Computed values

the gas-phase ion-pair formation e⁻ + ReO(OH) → Re(OH)⁺ + O⁻ + e⁻ / PBE0-D3(BJ)//ωB97X-D3(BJ) (remark: not checked against measurements) / thermochemical threshold energy at 0 K: 12.86 eV
gas-phase electron-impact dissociative ionization e + SF₃Br → SF₂Br⁺ + F + 2e / r2SCAN-D4//ωB97X-D3(BJ) (remark: not checked against measurements) / thermochemical threshold energy at 0 K: 11.85 eV
the gas-phase dissociative electron attachment e⁻ + H2Se → SeH⁻ + H / r2SCAN-D4//ωB97X-D3(BJ) (remark: not checked against measurements) / thermochemical threshold energy at 0 K: 1.16 eV
gas-phase ion-pair formation e⁻ + TaCl3(OEt) → TaCl2(OEt)⁺ + Cl⁻ + e⁻ / PBE0-D3(BJ)//ωB97X-D3(BJ) (remark: not checked against measurements) / thermochemical threshold energy at 0 K: 7.55 eV
dipolar dissociation (DD) channel e⁻ + BCl(OH₂) → Cl⁻ + [B(OH₂)]⁺ + e⁻ (gas phase) / r2SCAN-D4//ωB97X-D3(BJ) (remark: not checked against measurements) / thermochemical threshold energy at 0 K: 7.92 eV
gas-phase dissociative electron attachment e⁻ + Ta(NEt2)3 → Ta(NEt2)2 + NEt2⁻ / PBE0-D3(BJ)//ωB97X-D3(BJ) (remark: not checked against measurements) / thermochemical threshold energy at 0 K: 2.94 eV
gas-phase dissociative ionization e⁻ + AlMe2(nBu) → AlMe2⁺ + nBu + 2 e⁻ / r2SCAN-D4//ωB97X-D3(BJ) (remark: not checked against measurements) / thermochemical threshold energy at 0 K: 9.31 eV
dipolar dissociation (DD) channel e⁻ + TeO(OH) → O⁻ + [Te(OH)]⁺ + e⁻ (gas phase) / PBE0-D3(BJ)//ωB97X-D3(BJ) (remark: not checked against measurements) / thermochemical threshold energy at 0 K: 10.97 eV
gas-phase ion-pair formation e⁻ + Ni(EtCp)(OH) → Ni(OH)⁺ + EtCp⁻ + e⁻ / r2SCAN-D4//ωB97X-D3(BJ) (remark: not checked against measurements) / thermochemical threshold energy at 0 K: 10.37 eV
capture of a free electron by vapor-phase Co(NH₂)₂ with dissociation to Co(NH₂)⁻ + NH₂ / B2GP-PLYP-D3(BJ)//ωB97X-D3(BJ) (remark: not checked against measurements) / thermochemical threshold energy at 0 K: 2.72 eV
the gas-phase dissociative electron attachment e⁻ + Ti(SiH3)Cl3 → TiCl3 + SiH3⁻ / CCSD(T)//ωB97X-D3(BJ) (remark: not checked against measurements; some of this molecule's thresholds have a large triples correction) / thermochemical threshold energy at 0 K: 0.44 eV
gas-phase dissociative electron attachment e⁻ + Fe(CO)4(NCMe) → Fe(CO)3(NCMe)⁻ + CO, NCMe: acetonitrile / PBE0-D3(BJ)//ωB97X-D3(BJ) (remark: not checked against measurements; the double hybrid and the other functionals disagree) / thermochemical threshold energy at 0 K: 0.27 eV
the gas-phase dissociative ionization e⁻ + TiCl → Ti + Cl⁺ + 2 e⁻ / r2SCAN-D4//ωB97X-D3(BJ) (remark: not checked against measurements; a ground state's spin is unsure) / thermochemical threshold energy at 0 K: 18.18 eV
gas-phase ion-pair formation e⁻ + In(iPr)2 → In(iPr)⁺ + iPr⁻ + e⁻ / B2GP-PLYP-D3(BJ)//ωB97X-D3(BJ) (remark: not checked against measurements) / thermochemical threshold energy at 0 K: 7.62 eV
the gas-phase dissociative ionization e⁻ + BHBr2 → BHBr⁺ + Br + 2 e⁻ / CCSD(T)//ωB97X-D3(BJ) (remark: not checked against measurements) / thermochemical threshold energy at 0 K: 11.79 eV
the gas-phase dissociative ionization e⁻ + RhBr(CO) → Rh(CO) + Br⁺ + 2 e⁻ / r2SCAN-D4//ωB97X-D3(BJ) (remark: not checked against measurements) / thermochemical threshold energy at 0 K: 14.83 eV
gas-phase dissociative electron attachment e⁻ + MoCpBr → MoCp + Br⁻ / B2GP-PLYP-D3(BJ)//ωB97X-D3(BJ) (remark: not checked against measurements) / thermochemical threshold energy at 0 K: 1.68 eV
dissociative attachment process e + MoO₂I₂ → O⁻ + MoOI₂ in the gas phase / B2GP-PLYP-D3(BJ)//ωB97X-D3(BJ) (remark: not checked against measurements) / thermochemical threshold energy at 0 K: 5.05 eV
gas-phase electron-impact dissociative ionization e + SnOF → SnF⁺ + O + 2e / B2GP-PLYP-D3(BJ)//ωB97X-D3(BJ) (remark: not checked against measurements) / thermochemical threshold energy at 0 K: 10.57 eV
EI fragmentation SiH₂(CF₃) + e⁻ → [CF₃]⁺ + SiH₂ + 2e⁻ (gas phase) / B2GP-PLYP-D3(BJ)//ωB97X-D3(BJ) (remark: not checked against measurements) / thermochemical threshold energy at 0 K: 11.70 eV
electron-impact ion-pair formation from gas-phase CF₃CH=CF₂ giving CF₂CHCF₂⁺ and F⁻, parent molecule: 1,1,3,3,3-pentafluoropropene / r2SCAN-D4//ωB97X-D3(BJ) (remark: not checked against measurements) / thermochemical threshold energy at 0 K: 8.96 eV
O-loss channel forming MoFCl⁻ in DEA to gaseous MoOFCl / CCSD(T)//ωB97X-D3(BJ) (remark: not checked against measurements; a large triples correction) / thermochemical threshold energy at 0 K: 4.88 eV
electron-impact ion-pair formation from gas-phase TiCl(NH₂)₂ yielding TiCl(NH₂)⁺ and NH₂⁻ / CCSD(T)//ωB97X-D3(BJ) (remark: not checked against measurements) / thermochemical threshold energy at 0 K: 10.63 eV
gas-phase ion-pair formation e⁻ + InMe(NiPr2) → In(NiPr2)⁺ + CH3⁻ + e⁻ / ωB97M-V//ωB97X-D3(BJ) (remark: not checked against measurements) / thermochemical threshold energy at 0 K: 7.38 eV